Computed values

| Formula | System | Theory | Remark | Result |
|---|---|---|---|---|
| amorphous Ga₂O₃ | O atom (neighbours Ga at 1.82 Å (which has 4 O), Ga at 1.88 Å (5 O), Ga at 1.97 Å (6 O)), defect-free, melt-quenched sample 2, broadened by 1 eV, energy scale aligned to the experimental peak of ZnO | LAK with a full core hole on r2SCAN geometries | such values missed their lab check; a learned potential made the glass | O K-edge XANES onset energy at σ = 0.25 Mb 532.71 eV; E_centroid (O K-edge XAS, 528–548 eV) 538.79 eV; E_peak (O K-edge XAS, peak 1 of 2) 534.8 eV; energy of the 2nd of 2 peaks in the O K-edge XANES 539.1 eV |
| the reaction Rh(CH2CHCH2)(CO)* → Rh(CH2CHCH2)* + CO* on Rh(111) | - | rev-vdW-DF2 | an earlier saddle may be higher | length of the breaking Rh-O bond in the transition state 3.15 Å; ν‡ (magnitude of the imaginary frequency, fixed slab) 45 cm-1; net Bader charge of the adsorbate at the transition state -0.06 e; zero-point energy correction to the forward activation energy -0.02 eV |